Calculated properties

Formula, Symmetry, Functional, Result
Zr3CoAu, C2/m, r2SCAN, unscreened Drude ħω_p 2.37 eV; lowest unscreened intraband plasma energy over electric-field directions 2.04 eV; lowest plasmon energy ħω_pl 14.76 eV; plasmonic FOM (−Re ε/Im ε) at 633 nm 0.20; solar absorptance of an opaque sample 39 %; VLT (10 nm film) 21 %
Ag₂HgSiSe₃S, Cm, r2SCAN+rVV10, bulk/shear modulus ratio 4.09; speed of longitudinal sound waves 3.14 km s⁻¹; transverse speed of sound 1.35 km s⁻¹; Debye sound velocity vD 1.53 km s⁻¹; TD 157 K; minimum lattice thermal conductivity 0.39 W m-1 K-1
CsFeUSe3, Cmcm, HSE06, theoretical energy band gap 0.00 eV
CaGaSnH, P3m1, r2SCAN, theoretical direct band gap 1.28 eV; theoretical band gap with SOC 0.35 eV
NbTe₄ (niobium tetratelluride), P4/mcc, r2SCAN+rVV10, Nb 4d electron count per atom (filled states) 4.3; DOS-weighted average of E − EF over occupied Nb 4d states -2.96 eV; Te 5s electron count per atom (filled states) 1.9; DOS-weighted average of E − EF over occupied Te 5s states -11.70 eV; Te 5p electron count per atom (filled states) 4.1; DOS-weighted average of E − EF over occupied Te 5p states -3.42 eV
Y₂Co₃Ga₅, Ibam, r2SCAN, net magnetization 0.08 μB per atom
C₁₀H₁₀Br₈N₂Sn, P1̄, HSE06, theoretical direct band gap 3.32 eV; theoretical band gap with SOC 3.15 eV; theoretical lowest direct bandgap including spin-orbit interaction 3.25 eV
C12H15IO6, P21, r2SCAN+rVV10, main component Vzz of the EFG tensor at I 112 ×10²¹ V/m²; EFG asymmetry parameter η at the I site 0.13; magnitude of the I quadrupole coupling constant 1857 MHz; highest NQR transition frequency for I 555 MHz
ZrTa₃N₆, P2₁/m, r2SCAN, DOS at the Fermi level 0.17 per eV per atom
Y2Ta4Al3N3, C2/c, r2SCAN, partial DOS of Y 4d states at EF per eV and Y atom 0.47; partial DOS of Ta 5d states at EF per eV and Ta atom 0.73; partial DOS of Al 3p states at EF per eV and Al atom 0.15; partial DOS of N 2p states at EF per eV and N atom 0.11
C₆H₆ClCuNO₃, P1̄, r2SCAN+rVV10, net magnetization 0.00 μB per atom
Zr₃SnO₈, I4̄2m, r2SCAN, calculated density 6.32 g cm⁻³